Q: What does MACE-MPA-0 (machine-learned potential) give for MgB2GeO6 [R-3, rhombohedral] (applied [1-100]–[0001] shear of +1.5%)?
A: The E(ε) − E(0) is 0.446 meV per atom and the σ_shear is 1.054 GPa.